First-principles data

V5MnRu2 (space group No. 139) | r2SCAN meta-GGA | mean imaginary dielectric constant ε₂ due to interband transitions at wavelengths of 800 to 2500 nm: 41
La5RhSe4 (space group No. 139) | r²SCAN+rVV10 | mean imaginary dielectric constant ε₂ due to interband transitions at wavelengths of 800 to 2500 nm: 19
Zr6AgSb2 (space group No. 189) | r2SCAN meta-GGA | mean imaginary dielectric constant ε₂ due to interband transitions at wavelengths of 800 to 2500 nm: 31
Ca3PdPt6B2 (space group No. 166) | r2SCAN meta-GGA | mean imaginary dielectric constant ε₂ due to interband transitions at wavelengths of 800 to 2500 nm: 43